cadmium tin oxide CdSnO3 (space group R32) / DFT-PBEsol / lowest q = 0 optical phonon frequency ν_opt (minus sign if imaginary) 80.08 cm-1